Computed values

| Compound | Space group | Method | Result |
|---|---|---|---|
| Sc3GaO4 | P-3m1 | r2SCAN | calculated density 3.73 g/cm³; energy above the convex hull of competing phases 346 meV per atom; cohesive energy per atom 6.24 eV per atom; electronic density of states at the Fermi level N(E_F) 0.19 per eV per atom |
| NbMn₆Os₃ | R32, No. 155 | r2SCAN | compression modulus 146 GPa |
| BiNi₂TiO₆ | P2₁2₁2₁, No. 19 | r2SCAN+U+rVV10 | computed min. direct gap 0.55 eV |
| Fe₈V₇O₂₄ | R3, No. 146 | r2SCAN+U | compression modulus 196 GPa |